Simulation summary

amorphous SiO2 with 4.1 OH per nm², bis(tert-butylimido)bis(dimethylamido)molybdenum adsorbed on a full inhibitor layer of (dimethylamino)trimethylsilane (bound by SiMe3(NMe2) + H* → SiC3H9* + C2H7N; 2.8 per nm²), less one molecule per cell,, 1.45 nm² cell; optB88-vdW//r2SCAN+rVV10 (remark: not checked against measurements; one patch of a glass that a learned potential made; the slab has a lower form); molecular adsorption energy (negative if bound): -1.05 eV